We ran DFT (r2SCAN) on Mn₂Rh₃Bi (P-3m1) and found that its largest atomic magnetic moment is 4.07 μ_B, its spontaneous magnetization is 1.24 T, its absolute spin polarisation at the Fermi level is 86 % and its ferromagnetic stabilization energy relative to the lowest competing magnetic order is 75 meV per magnetic atom.
When PdNb₇S₁₆ (Pmma) is calculated with r²SCAN+rVV10 (remark: the magnetic order is undecided), the largest atomic magnetic moment is 0.42 μ_B, the spontaneous magnetization is 0.00 T, the absolute spin polarisation at the Fermi level is 0.00 % and the ferromagnetic stabilization energy relative to the lowest competing magnetic order is -3 meV per magnetic atom.
We ran DFT (r2SCAN) on Ce₃Pd₄H₁₂ (Im-3m) (remark: the magnetic order is undecided) and found that its largest atomic magnetic moment is 0.97 μ_B, its spontaneous magnetization is 0.00 T and its absolute spin polarisation at the Fermi level is 0.00 %.
We ran DFT (r2SCAN) on VW₆Tl (P4/nmm) and found that its largest atomic magnetic moment is 1.46 μ_B, its spontaneous magnetization is 0.00 T, its absolute spin polarisation at the Fermi level is 0.00 % and its ferromagnetic stabilization energy relative to the lowest competing magnetic order is -5 meV per magnetic atom.
When B2 FeCo is calculated with DFT (r2SCAN), the largest atomic magnetic moment is 3.09 μ_B, the spontaneous magnetization is 2.46 T, the absolute spin polarisation at the Fermi level is 18 % and the ferromagnetic stabilization energy relative to the lowest competing magnetic order is 339 meV per magnetic atom. Experimentally, it has an ordered moment of 2.9 μB (for Fe) and a saturation magnetisation of 2.433 T (wairauite).
We ran hybrid DFT (HSE06) on Ca₂Y₂Mn₂O₉ (P321) (remark: the magnetic order is undecided) and found that its largest atomic magnetic moment is 2.53 μ_B, its spontaneous magnetization is 0.13 T and its ferromagnetic stabilization energy relative to the lowest competing magnetic order is -3 meV per magnetic atom.
When MnAl3As4 (P-43m) is calculated with DFT (r2SCAN), the largest atomic magnetic moment is 3.91 μ_B, the spontaneous magnetization is 0.25 T, the absolute spin polarisation at the Fermi level is 100 % and the ferromagnetic stabilization energy relative to the lowest competing magnetic order is 9 meV per magnetic atom.
We ran DFT (r2SCAN) on CoNi₅Ge₃ (P6₃/mcm) and found that its largest atomic magnetic moment is 1.52 μ_B, its spontaneous magnetization is 0.15 T, its absolute spin polarisation at the Fermi level is 17 % and its ferromagnetic stabilization energy relative to the lowest competing magnetic order is 9 meV per magnetic atom.